First-principles data

HSE06 hybrid DFT gives SrHfV2O8 [C2/m] a calculated E$_{g}$ (direct) of 4.719 eV.
BEEF-vdW gives In4Sb3Bi [P-43m] (+3% biaxial strain in the (001) plane) a softest optical mode frequency at q = 0 (negative if unstable) of 29.76 cm-1.
DFT (PBEsol) predicts that the mercury indium tin iodide HgIn$_{2}$SnI$_{4}$ [C2/m] has an E$_{form}$ of -0.54 eV per atom.
DFT (PBEsol) predicts that Cu$_{2}$CaSnSe$_{3}$S [Cm] has a softest optical mode frequency at q = 0 (negative if unstable) of 36.04 cm-1.